Computed values

| Formula | Space group | Method | Result |
|---|---|---|---|
| Heusler GaFe2Ti | - | PET-OMat-S (machine-learned potential) | highest Γ-point phonon frequency of the simulation cell 282.3 1/cm |
| InRb2CsBr3Cl | Pm | r²SCAN | highest Γ-point phonon frequency of the simulation cell 136.3 1/cm; ΔE_mix vs. P2/m CsRb2InBr4 and P2/m CsRb2InCl4 4.700 meV/atom |
| Bi2ScSbSe2Te4 | Pm | HSE06+D3(BJ) | highest Γ-point phonon frequency of the simulation cell 239.4 1/cm; ΔE_mix vs. Pm ScSb3Se2Te4 and Pm ScBi3Se2Te4 2.565 meV/atom |
| Ba3GeS3O2 | Cmm2 | MACE-MPA-0 (machine-learned potential) | highest Γ-point phonon frequency of the simulation cell 645.5 1/cm |
| BiAgBaS3 | P21/m | r²SCAN | highest Γ-point phonon frequency of the simulation cell 261.0 1/cm |
| Zr4Ta | P-1 | PET-OMat-S (machine-learned potential) | highest Γ-point phonon frequency of the simulation cell 153.9 1/cm |
| NbCaNO2 | P4mm | PBEsol | highest Γ-point phonon frequency of the simulation cell 925.7 1/cm |
| Na3Li2InO4 | C2 | PBEsol | highest Γ-point phonon frequency of the simulation cell 536.6 1/cm |